Computed values

O vacancy binding two H atoms in amorphous Ga-Zn-O (Ga:Zn = 2:1), averaged over sites by DD-PBE0 (remark: a learned potential made the glass; not checked against measurements) => reaction energy per H atom for vacancy filling by H2 gas (negative if favourable), vacancy charge 0 empty and 0 filled, E_F at the conduction band minimum 0.05 eV, reaction energy per H atom for vacancy filling by H2 gas (negative if favourable), vacancy charge +2 empty and 0 filled, E_F at the conduction band minimum -1.00 eV
an O vacancy holding one H in amorphous InGaZnO4, mean over 3 sites with 2 Ga + 1 Zn around the site by DFT-HSE06 (remark: a learned potential made the glass; not checked against measurements) => reaction energy per H atom for vacancy filling by H2 gas (negative if favourable), vacancy charge +2 empty and +1 filled, E_F at the conduction band minimum -0.24 eV
single H trapped at an O vacancy in amorphous Ga–Zn–O with an Ga:Zn cation ratio of 1:2, mean over 4 sites with 1×Ga + 2×Zn around each by DFT-HSE06 (remark: a learned potential made the glass; not checked against measurements) => reaction energy per H atom for vacancy filling by H2 gas (negative if favourable), vacancy charge 0 empty and +1 filled, E_F at the conduction band minimum 0.17 eV, reaction energy per H atom for vacancy filling by H2 gas (negative if favourable), vacancy charge +2 empty and +1 filled, E_F at the conduction band minimum -1.22 eV
V_O+2H complex in a-InGaZnO (In:Ga:Zn = 1:4:1), averaged over sites by DD-PBE0 (remark: a learned potential made the glass; not checked against measurements) => reaction energy per H atom for vacancy filling by H2 gas (negative if favourable), vacancy charge 0 empty and 0 filled, E_F at the conduction band minimum 0.12 eV, reaction energy per H atom for vacancy filling by H2 gas (negative if favourable), vacancy charge +2 empty and 0 filled, E_F at the conduction band minimum -0.61 eV